DFT results

We ran B2GP-PLYP-D3(BJ)//ωB97X-D3(BJ) on the gas-phase dissociation tBuNHNH2 → NHtBu + NH2 (parent molecule: tert-butylhydrazine) (remark: not checked against measurements) and found that its ΔE_diss(0 K) is 2.60 eV.
We ran CCSD(T)//ωB97X-D3(BJ) on the gas-phase dissociation PF2Cl → PF2 + Cl (remark: not checked against measurements) and found that its ΔE_diss(0 K) is 3.66 eV.
When the gas-phase dissociation C2F3I → CF2CI + F (parent molecule: trifluoroiodoethylene) is calculated with r²SCAN-D4//ωB97X-D3(BJ) (remark: not checked against measurements), the ΔE_diss(0 K) is 4.76 eV.
When the gas-phase dissociation HfF4(SMe2) → HfF4 + Me2S is calculated with r²SCAN-D4//ωB97X-D3(BJ) (remark: not checked against measurements), the ΔE_diss(0 K) is 0.78 eV.
We ran ωB97M-V//ωB97X-D3(BJ) on GeF2(NH2)2 → GeF2(NH2) + NH2 (gas phase) (remark: not checked against measurements) and found that its ΔE_diss(0 K) is 3.79 eV.
When the gas-phase dissociation Pt(allyl)2 → Pt(allyl) + allyl is calculated with r²SCAN-D4//ωB97X-D3(BJ) (remark: not checked against measurements), the ΔE_diss(0 K) is 3.86 eV.
We ran PBE0-D3(BJ)//ωB97X-D3(BJ) on the gas-phase dissociation GeMeBr → GeMe + Br (remark: not checked against measurements) and found that its ΔE_diss(0 K) is 3.60 eV.
We ran B2GP-PLYP-D3(BJ)//ωB97X-D3(BJ) on the gas-phase dissociation BH3(py) → BH2(py) + H (py: pyridine) (remark: not checked against measurements) and found that its ΔE_diss(0 K) is 3.05 eV.
We ran ωB97M-V//ωB97X-D3(BJ) on RuF(CO)2 → RuF(CO) + CO (gas phase) (remark: not checked against measurements) and found that its ΔE_diss(0 K) is 2.06 eV.
When the removal of one bromine atom from an isolated NFBr2 molecule to leave NFBr is calculated with r²SCAN-D4//ωB97X-D3(BJ) (remark: not checked against measurements), the ΔE_diss(0 K) is 1.07 eV.
When the gas-phase dissociation SiMeI2 → SiMeI + I is calculated with PBE0-D3(BJ)//ωB97X-D3(BJ) (remark: not checked against measurements), the ΔE_diss(0 K) is 2.17 eV.
When the gas-phase dissociation Ir(MeCp)(C4H6) → Ir(MeCp) + 1,3-C4H6 (ligand: butadiene) is calculated with PBE0-D3(BJ)//ωB97X-D3(BJ) (remark: not checked against measurements), the ΔE_diss(0 K) is 4.84 eV.
When the gas-phase dissociation SbH2(OMe) → SbH(OMe) + H is calculated with CCSD(T)//ωB97X-D3(BJ) (remark: not checked against measurements), the ΔE_diss(0 K) is 2.75 eV.
We ran B2GP-PLYP-D3(BJ)//ωB97X-D3(BJ) on the removal of one chlorine atom from an isolated SnFCl2 molecule to leave SnFCl (remark: not checked against measurements) and found that its ΔE_diss(0 K) is 1.61 eV.
When the gas-phase dissociation IrMe(CO)2 → IrMe(CO) + CO is calculated with PBE0-D3(BJ)//ωB97X-D3(BJ) (remark: not checked against measurements), the ΔE_diss(0 K) is 2.19 eV.
We ran PBE0-D3(BJ)//ωB97X-D3(BJ) on the gas-phase dissociation GaH2(NH2) → GaH(NH2) + H (remark: not checked against measurements) and found that its ΔE_diss(0 K) is 3.34 eV.
When the gas-phase dissociation HiPr-fmd → CH3CHNCHNHCH(CH3)2 + CH3 (parent molecule: N,N'-diisopropylformamidine) is calculated with r²SCAN-D4//ωB97X-D3(BJ) (remark: not checked against measurements), the ΔE_diss(0 K) is 2.82 eV.
We ran r²SCAN-D4//ωB97X-D3(BJ) on the removal of one fluorine atom from an isolated IrFCl3 molecule to leave IrCl3 (remark: not checked against measurements) and found that its ΔE_diss(0 K) is 3.58 eV.
When the gas-phase dissociation SiCl2(NMe3) → SiCl(NMe3) + Cl is calculated with r²SCAN-D4//ωB97X-D3(BJ) (remark: not checked against measurements), the ΔE_diss(0 K) is 4.37 eV.
When the Ga + OAc dissociation channel of the isolated Ga(OAc) molecule is calculated with PBE0-D3(BJ)//ωB97X-D3(BJ) (remark: not checked against measurements), the ΔE_diss(0 K) is 4.52 eV.
We ran r²SCAN-D4//ωB97X-D3(BJ) on the gas-phase dissociation Nb(OEt)2 → Nb(OEt) + OEt (remark: not checked against measurements; a structure keeps a stray imaginary mode) and found that its ΔE_diss(0 K) is 4.91 eV.
We ran PBE0-D3(BJ)//ωB97X-D3(BJ) on the gas-phase dissociation SnMe2(iPr) → SnMe(iPr) + CH3 (remark: not checked against measurements) and found that its ΔE_diss(0 K) is 1.75 eV.
We ran CCSD(T)//ωB97X-D3(BJ) on the removal of one chlorine atom from an isolated BClI molecule to leave BI (remark: not checked against measurements) and found that its ΔE_diss(0 K) is 3.55 eV.
When the gas-phase dissociation W(OMe)4 → W(OMe)3 + OCH3 is calculated with PBE0-D3(BJ)//ωB97X-D3(BJ) (remark: not checked against measurements), the ΔE_diss(0 K) is 3.99 eV.